First-principles data

Calculations on the (100) surface of Sr2Ca2Bi2S (I4/mmm) (12.9 Å film) with HSE06 yield a theoretical min. direct gap of 0.274 eV.
Calculations on the (100) face of tetragonal AlGaAu2Ba (I-4m2) (4.5 Å thick film) with PBEsol yield a work function φ of 3.51 eV.
Calculations on the (100) surface of Zr4N5 (I4/m) (10.8 Å film) with MS0 (remark: doubtful: it includes the strain energy of another functional's geometry) yield a surface energy γ of 1.30 J m-2.
Calculations on the (100) surface of InGa3Al2P6 (C2) (5.9 Å film) with HSE06 yield a theoretical min. direct gap of 1.182 eV.
With HISS, we obtain for the (10-10) face of hexagonal Al3MnY3Ge2 (P-62m) (11.9 Å thick film) (remark: not the ground state) a theoretical bandgap of 0.00 eV.
Calculations on Se replacing Te in orthorhombic Y4As3Te (Pmmm) (1/4 substitution) with HSE06 yield a substitution energy E_sub of -1.08 eV.
With PBEsol, we obtain for Bi substituting for Cu in stannite Cu2ZnGeS4 (I-42m) (1 in 10) a substitution energy E_sub of 3.15 eV.
Calculations on the (010) face of monoclinic CdMgSe2 (Cm) (10.6 Å thick film) with r2SCAN yield a theoretical min. direct gap of 2.441 eV.
With PBEsol, we obtain for Sb replacing Al in delafossite silver aluminum oxide (R-3m) (1/16 substitution) a substitution energy E_sub of 6.90 eV.
Calculations on C replacing N (next to 3 Al and 1 Mo) in trigonal AlMoN2 (P3m1) (doped with 25% carbon) with rev-vdW-DF2 yield an electronic density of states near the Fermi level (within about 0.4 eV) of 0.450 states/eV per atom.
With PBEsol, we obtain for rhombohedral Zn2Cd3SSe4 (R3m) an E_form of -0.60 eV per atom.
Calculations on orthorhombic Pt3Ti3Ta2 (Cmmm) with vdW-DF3-opt2 (remark: doubtful: it includes the strain energy of another functional's geometry) yield an E_form of -0.62 eV per atom.
Calculations on orthorhombic NiPt4Co2Fe3 (Pmm2) with r2SCAN yield a frequency of the lowest Γ-point optical mode (negative values denote imaginary frequencies) of -77.57 cm⁻¹.
With WC, we obtain for a neutral In antisite on the Sc site (12-fold site) in tetragonal Al2InSc5 (I4/mcm) (relative to the pure elements, supercell of 32 atoms) (remark: doubtful: it includes the strain energy of another functional's geometry) a formation energy E_f of 0.30 eV.
Calculations on a neutral Sb vacancy defect (site 1 of 2) in triclinic Sb2SnSe5 (P1) (cell size N_atoms = 32) with vdW-DF2 yield a theoretical widest gap in the density of states around E_F of 0.999 eV and a theoretical gap between the highest occupied and lowest unoccupied levels of 0.174 eV.
Calculations on vanadium replacing Mo in a sheet of MgTeMoO6 (1/4 substitution) with PBEsol (remark: doubtful) yield a work function φ of 7.85 eV.
With HSE06, we obtain for a (110) film of Ir2ZnAl (about 13 Å thick, with Cu for the outermost Ir) a work function φ of 4.68 eV.
Calculations on monoclinic WMoZrO8 (Cm) with HSEsol yield a median ħω of optical transitions of 7.940 eV.
With HISS, we obtain for Re replacing Ta (site 2 of 2) in monoclinic V2Ta2SrO11 (Cm) (1/4 substitution) (remark: doubtful) a theoretical widest gap in the density of states around E_F of 1.789 eV.
With GAM, we obtain for a sheet of Sn2PtS6 an ionization potential of 6.47 eV.
Calculations on the (10-10) face of rhombohedral Al4NiPt2 (R-3m) (4.8 Å thick film) with vdW-DF3-opt2 yield an electronic density of states near the Fermi level (within about 0.2 eV) of 0.436 states/eV per atom.
With PBEsol, we obtain for Sr3Ca3Sn2Si (P-62c) an average volume per atom of 32.4 Å^3/atom.
Calculations on a neutral Ti vacancy defect (site 3 of 3) in monoclinic Ti5NbO12 (C2/m) (cell size N_atoms = 36) with GFN1-xTB (tight binding) (remark: doubtful) yield an electronic density of states near the Fermi level (within about 0.4 eV) of 0.692 states/eV per atom.
Calculations on ZrAg2In (Fm-3m) with PBEsol yield an average volume per atom of 18.8 Å^3/atom.